Computed values

When ScAlO3 (Pnma) is measured, the shear modulus is 140 GPa (perovskite, isotropic aggregate).
Task: estimate the LDA result for ScAlO3 perovskite.
Answer: effective isotropic shear modulus μ 132 GPa, isotropic modulus of elasticity E 334 GPa, Poisson's ratio (polycrystalline average) 0.264, single-crystal elastic constant C11 472 GPa, single-crystal elastic constant C12 167 GPa and single-crystal elastic constant C13 152 GPa